A Sn substitutional on Ga (Sn_Ga) (site 2 of 3) in Y2RuNi3Ga4 (P-4m2) (on 1 of 16 sublattice sites) was studied in HSE06, where its substitution energy equals 0.27 eV.

Ti2IrGe2(1 0 0) surface (C2/m) (film thickness 8.7 Å) was studied in r2SCAN, where its surface energy σ equals 1.78 J m⁻².

A neutral Zn vacancy (site 1 of 2) in Mg3Cd3Zn2S8 (P-4) (32-atom cell, from the pure elements) was studied in r2SCAN, where its E_form equals 4.97 eV.

Within rVV10, a nanosheet of TaSn3S4Se4 (Pm) (1 ML) (remark: doubtful) is found to have a work function of 5.67 eV.